DFT results

Q: What does r²SCAN+D3(BJ) give for the Li_Sb defect in rhombohedral Sb₂Te₃ (No. 166) (1 in 14)?
A: The a-axis lattice constant is 4.241 angstrom, the unit-cell edge length c is 30.89 angstrom, the average of the 6 shortest interatomic distances from the doping site is 3.017 angstrom and the change in average atomic volume is -1.961 %.

Q: What does r2SCAN give for the Si_Al defect in AlCu₂Co₂ (No. 166) (1 in 7) (remark: doubtful: a missing or small moment may come from starting with too little spin, or none)?
A: The a-axis lattice constant is 2.556 angstrom, the unit-cell edge length c is 29.71 angstrom, the average of the 12 shortest interatomic distances from the doping site is 2.457 angstrom and the change in average atomic volume is -0.520 %.

Task: estimate the r2SCAN result for Ge substituting for Ga (4-fold site) in BaGa4 (I4/mmm) (1 in 20).
Answer: a-axis lattice constant 4.582 angstrom, unit-cell edge length c 10.68 angstrom, average of the 4 shortest interatomic distances from the doping site 2.679 angstrom and change in average atomic volume 0.137 %

Q: What does PBEsol give for the I_Se defect (4-fold site) in CdCeCsSe₃ (No. 63) (1 in 18)?
A: The a-axis lattice constant is 4.376 angstrom, the b lattice parameter is 16.00 angstrom, the unit-cell edge length c is 11.38 angstrom, the average of the 4 shortest interatomic distances from the doping site is 3.144 angstrom and the change in average atomic volume is 2.827 %.